First-principles data

## NO on Ru(10-15), in-plane cell area 1.35 nm²
rev-vdW-DF2 results
work function (5.9 per nm²): 6.04 eV
mean Bader charge per adsorbate (5.9 per nm²): -0.49 e
work function (7.4 per nm²): 6.17 eV
mean Bader charge per adsorbate (7.4 per nm²): -0.54 e
work function (8.9 per nm²): 6.23 eV
mean Bader charge per adsorbate (8.9 per nm²): -0.46 e

## rutile-type TiO2 with 1 Mg and 2 Sb substituted on the Ti sublattice per 8-formula-unit cell, zero-stress geometry, most favorable configuration found, SG Imm2
PBEsol results
remark: not checked against measurements; its symmetry isn't settled; a negative frequency is imaginary
lowest zone-center optical phonon (24-atom cell, no LO-TO splitting): -4 cm-1
highest zone-center optical phonon (24-atom cell, no LO-TO splitting): 797 cm-1

## otherwise hydrogen-terminated 4H-SiC(0001) surface with steps one bilayer high, reaction SiH2(g) + CH3* → CH2(SiH3)* (insertion in a surface bond) at a surface C atom at a step's edge, C-H at a neighbouring site, 2.62 nm² periodic surface cell
transition-state theory on ωB97M-V//r2SCAN+rVV10 with a CCSD(T) cluster correction results
remark: not checked against measurements
log10 of the rate constant of crossing the barrier in s⁻¹ (from the adsorbed state, 1100 °C): 8.0
log10 of the rate constant of crossing the barrier in s⁻¹ (from the adsorbed state, 1350 °C): 8.7
log10 of the rate constant of crossing the barrier in s⁻¹ (from the adsorbed state, 1600 °C): 9.2

## cuprite Cu2O, Li in an interstitial position
r2SCAN results
Bader charge of the Li atom (defect charge +1): 0.90 e
Bader charge of the Li atom (defect charge 0): 0.89 e

## amorphous InGaZnO4, O atom (bonded to 2 In and 1 Ga at 1.83 to 2.07 Å), defect-free quenched configuration #3
r2SCAN with semicore states results
remark: such values missed their lab check; a learned potential made the glass
quadrupole coupling C_Q of ¹⁷O: 5.20 MHz

## polar Pca2₁ HfO2 with cation-site Sc and anion-site F fractions of 3.12% and 1.56% respectively, zero stress, single Hf31ScO63F SQS, single domain, axis 1 ∥ long axis, axis 3 ∥ P (fluorite reference)
r2SCAN+rVV10 results
remark: not checked against measurements
elastic constant C11: 409 GPa
elastic constant C22: 414 GPa
elastic constant C33: 406 GPa
elastic constant C23: 134 GPa
elastic constant C13: 119 GPa
elastic constant C12: 157 GPa

## HNEt2 adsorbed on bare Ir(111), coverage 0.98 per nm², intact
rev-vdW-DF2 results
shortest bond from adsorbate N to surface Ir: 2.21 Å

## first intermediate in the aqueous cleavage of the Ge-Ge bond of GeH(OH)2-GeH3 (a cluster model of germanium) by HF2⁻, 3 further explicit waters, etchant at 1 mol/L, associative path; at this point: adduct
ωB97M-V/SMD//B3LYP-D4 results
Ge-Ge Wiberg bond order (bond to the leaving group): 0.93
intrinsic atomic orbital charge on the central Ge: 1.07 e
intrinsic atomic orbital charge on the leaving Ge: 0.24 e
Ge-F Wiberg bond order (new bond): 0.37

## BO(ad) → B(ad) + O(ad) on PtSi(011) (Si termination, b < a < c)
rev-vdW-DF2 results
remark: not checked against measurements; the surface itself rearranges
reaction energy (each species adsorbed separately): 1.69 eV

## amorphous SiBCN with 8% H (modelled as Si28B24N54C8H10), one H2O molecule, at one cell's lowest site, centred 2.12 Å from the nearest atom of the undisturbed glass, closest contact O to Si 1.86 Å
rev-vdW-DF2 on r2SCAN+rVV10 geometries results
remark: not checked against measurements; the glass is a bond-switching model; for the intact gas, which may also react with the glass
solution energy (from the free gas, negative if bound): -0.83 eV

## gas-phase dissociative electron attachment e⁻ + Ti(NHMe)(OMe)3 → Ti(NHMe)(OMe)2 + OCH3⁻
B2GP-PLYP-D3(BJ)//ωB97X-D3(BJ) results
remark: not checked against measurements
thermochemical threshold energy at 0 K: 2.72 eV

## bare TiSi2(001) in the C54 phase, tetrakis(dimethylamido)hafnium adsorbed on a full inhibitor layer of butylphosphonic acid (bound by BuPO3H2 → PC4H10O3* + H*; 3.8 per nm²), A = 1.57 nm² per cell
transition-state theory on optB88-vdW//r2SCAN+rVV10 results
remark: not checked against measurements; the slab has a lower form; with estimated vibrations
Arrhenius activation energy of molecular desorption (250 °C): 1.03 eV
log10 of the rate constant of molecular desorption in s⁻¹ (150 °C): 6.8
log10 of the rate constant of molecular desorption in s⁻¹ (250 °C): 9.2
log10 of the rate constant of molecular desorption in s⁻¹ (350 °C): 10.8

## SiH4 on Ni/Si-terminated NiSi(111) with preadsorbed Cp (1.9 nm⁻²), in-plane cell area 1.54 nm²
rev-vdW-DF2 results
Si-H bond length within the adsorbate: 1.49 Å

## ZnS in F-43m, antiphase boundary on (110), after sliding sideways from the ideal structure, under 3% compressive strain along the plane's normal, counting the work against that constant stress, repeated every 30 Å
HSE06 on r2SCAN geometries results
remark: not checked against measurements
calculated band gap narrowing: 1.723 eV
valence band edge relative to the perfect crystal's: 1.344 eV
conduction band edge relative to the perfect crystal's: -0.378 eV
calculated band gap without the fault: 3.387 eV

## e + InF3(pyridine) → InF3⁻ + pyridine (dissociative attachment, gas phase), py: pyridine
PBE0-D3(BJ)//ωB97X-D3(BJ) results
remark: not checked against measurements
thermochemical threshold energy at 0 K: -0.92 eV

## 2-atom copper cluster supported on α-cristobalite SiO2(101) with Si-H groups at a coverage of 4.9 nm⁻², lowest-lying isomer found, unreacted with the support
HSE06+D3(BJ)//r2SCAN+rVV10 results
remark: the same calculation in r2SCAN+rVV10 missed its lab check
binding energy per atom against isolated adatoms (positive if bound): 1.14 eV
energy to detach one atom as an isolated adatom: 2.27 eV
binding energy per atom against free atoms (positive if bound): 1.29 eV